Calculated properties

DFT-HSE06 run on ruthenium dinitride in Pnnm, (100) slab, 10.2 Å slab (remark: doubtful) finished: work function φ = 4.41 eV
DFT-PBEsol run on InGa₄Al in C2/m, (010) slab, 9.6 Å slab finished: work function φ = 4.31 eV
DFT-PBEsol run on Y₂Sc₅GaN₈ in C222, neutral Sc monovacancy (site 1 of 4), supercell size: 32 atoms, reference: pure elements finished: E_form = 8.44 eV
DFT-PBEsol run on In₃Se₄ in C2/m, (110) slab, 7.6 Å slab finished: work function φ = 4.36 eV
DFT-r2SCAN run on K₆CuSi₂O₈ in P1̄, S substituting for O (site 3 of 4), doped with 4.17% sulfur finished: M_tot per cell = 3 Bohr magnetons, largest local magnetic moment (spin contribution) = 0.608 Bohr magnetons
HLE16 run on HgZnSe₂ in I4̄2d, (110) slab, 6.3 Å slab finished: electron affinity (EA) = 5.07 eV
mBEEF run on TaIr in I4₁/amd, (110) slab, 9.6 Å slab (remark: doubtful: it includes the strain energy of another functional's geometry) finished: γ_surf = 2.78 J/m²
rev-vdW-DF2 run on MnPtSeS₃ in Pm (remark: not the ground state; doubtful: it relaxed to a cell whose proportions differ from the given one's by over 8%) finished: E_f = -0.50 eV per atom
MACE-MPA-0 (machine-learned potential) run on Ba₃LaTi₄O₁₂ in P4/mmm, neutral Ba monovacancy (site 2 of 3), supercell size: 40 atoms, reference: pure elements finished: E_form = 4.04 eV
DFT-PBEsol run on K2CdGeSe4 in I-42m, (100) surface, 11.9 Å film finished: electron affinity (EA) = 3.81 eV
LAK run on alpha-gallium sesquioxide in R3̄c (remark: doubtful: it includes the strain energy of another functional's geometry) finished: E_f = -2.17 eV per atom [measured: Ga2O3 (C2/m): formation enthalpy -1091 kJ/mol]
DFT-r2SCAN run on Nb₇Mo₅ in Cmmm, vanadium substituting for Mo (next to 4 Mo and 4 Nb), 1 out of 10 finished: cell length a = 6.474 Å, cell parameter along the b axis = 19.39 Å, cell parameter along the c axis = 3.215 Å, average nearest-neighbor distance at the 8-coordinate dopant site = 2.756 Å, volume change per atom = -0.539 %
optB88-vdW run on Ti₂Ir₃Sn₂ in R3m, (112̄0) slab, 11.0 Å slab finished: mean density of states in a window of roughly ±0.2 eV centred on E_F = 0.416 states/eV per atom
DFT-HSE06 run on SnPo in F4̄3m, (110) slab, 7.6 Å slab finished: calculated minimum vertical band gap = 1.097 eV
DFT-r2SCAN run on InO in I4/mmm, Pb substituting for In, 5.56% Pb (remark: doubtful) finished: M_tot per cell = 0.259 Bohr magnetons, largest local magnetic moment (spin contribution) = 0.029 Bohr magnetons
BEEF-vdW run on RuTlTeO₆ in P312, neutral Cu interstitial defect, supercell size: 27 atoms, reference: pure elements (remark: doubtful: it includes the strain energy of another functional's geometry) finished: E_form = 1.05 eV